DFT results

Sc3N2 (space group P-3m1), biaxially strained by +1.5% in the (0001) plane, cell otherwise fixed / rSCAN / D(E) averaged from about 0.2 eV below to about 0.2 eV above EF: 0.325 states/eV per atom
Cu2TiGe (space group P4/mmm) / vdW-DF-cx / D(E) averaged from about 0.2 eV below to about 0.2 eV above EF: 0.614 states/eV per atom / average band velocity magnitude at EF: 3.480 10⁵ m/s
BaBiAs (space group P21/m) / DFT-r2SCAN (remark: doubtful) / D(E) averaged from about 0.2 eV below to about 0.2 eV above EF: 0.331 states/eV per atom
Cu4PtNb (space group F-43m), +1.6% (110) biaxial strain / r²SCAN+SOC / D(E) averaged from about 0.2 eV below to about 0.2 eV above EF: 0.577 states/eV per atom / strain energy per atom: 6.936 meV per atom / direction-averaged in-plane stress σip (positive for tension): 5.244 GPa
AgCu2SbTe4 (space group I-42m), -1.5% biaxial strain in the (110) plane / r²SCAN+D3(BJ) / D(E) averaged from about 0.2 eV below to about 0.2 eV above EF: 0.140 states/eV per atom / strain energy per atom: 3.576 meV per atom / direction-averaged in-plane stress σip (positive for tension): -1.325 GPa
Ti2Ta3CN4 (space group P-6m2), in the Ta3V2CN4 lattice / r²SCAN-L / D(E) averaged from about 0.2 eV below to about 0.2 eV above EF: 0.334 states/eV per atom / spin polarization near the Fermi level: 43.45 % / largest local spin magnetic moment μ_spin: 0.482 μB
BiAgCu (space group P6_3mc) / MS2 / D(E) averaged from about 0.2 eV below to about 0.2 eV above EF: 0.426 states/eV per atom
La3PS2 (space group Immm), in the Y3PS2 lattice / DFT-r2SCAN / D(E) averaged from about 0.2 eV below to about 0.2 eV above EF: 0.347 states/eV per atom
CuNi4Hf (space group F-43m) / DFT-PBEsol / D(E) averaged from about 0.2 eV below to about 0.2 eV above EF: 0.638 states/eV per atom / Hill shear modulus: 95.76 GPa / Young's modulus (Voigt–Reuss–Hill average): 248.8 GPa / elastic modulus C11: 315.3 GPa / elastic modulus C12: 151.7 GPa / elastic modulus C44: 106.4 GPa
Al3CuRu2 (space group Cmmm), under 7.5 GPa pressure / DFT-HSE06 / D(E) averaged from about 0.2 eV below to about 0.2 eV above EF: 0.189 states/eV per atom
SrCaPt3Zn (space group R3m), -0.75% uniaxial strain along [1-100] / DFT-HSE06 / D(E) averaged from about 0.2 eV below to about 0.2 eV above EF: 0.242 states/eV per atom / strain energy per atom: 0.548 meV per atom / applied uniaxial stress (σ > 0 for tension): -1.257 GPa
PtMoTe4 (space group P-6m2) / rMS-RPBEl / D(E) averaged from about 0.2 eV below to about 0.2 eV above EF: 0.449 states/eV per atom